First-principles data

Q: What does DFT (PBE) give for Ga₂TiO₅ [C2/c] (+1.6% uniaxial strain along [010], other dimensions held)?
A: The electron band mass is 1.28 m0.

Q: What does revTPSS give for PbCa3O4 [C2/m]?
A: The electron band mass is 1.46 m0.

Q: What does DFT (PBEsol) give for CdZnS₂ [P4̄m2] (-1% uniaxial strain along [110])?
A: The electron band mass is 0.15 m0.

Task: estimate the DFT (PBE) result for SrCaTi₂O₆ [I4̄2m] (remark: doubtful).
Answer: electron band mass 0.83 m0